formula, system, method, remark, core-level Sb 3d5/2 binding-energy shift (relative to Sb bonded to 3 Si in gaseous Sb(SiMe3)3) [eV]
α-cristobalite SiO2(101) with 4.9 single silanols per nm², "Sb atom (in C6H18SbSi2Zn; bonded to Zn and 2 Si) of the adsorbed product of the step O-ZnCl* + Sb(SiMe3)3 → O-Zn(Sb(SiMe3)2)* + SiMe3Cl (earlier: ZnCl2 binds at O-H and loses Cl as HCl), coverage 0.61 per nm²", PBEsol ΔSCF on r2SCAN+rVV10 geometries, not checked against measurements; the product may have lower forms, 0.27